Simulation summary

Task: estimate the r2SCAN+rVV10 result for the reaction Hf(NMe2)4 → Hf(NMe2)3* + NMe2* (Hf(NMe2)4 = tetrakis(dimethylamido)hafnium) at a full inhibitor layer of methanethiol (bound by MeSH → CH3S* + ½ H2; 6.1 per nm²) on bare Cu(111) surface (surface cell area 1.48 nm²) (remark: a surface atom is drawn up, over an unknown barrier; an unconfirmed saddle).
Answer: Hf–N distance between the reacting atoms in the transition state 3.35 Å and N–Cu distance between the reacting atoms in the transition state 2.02 Å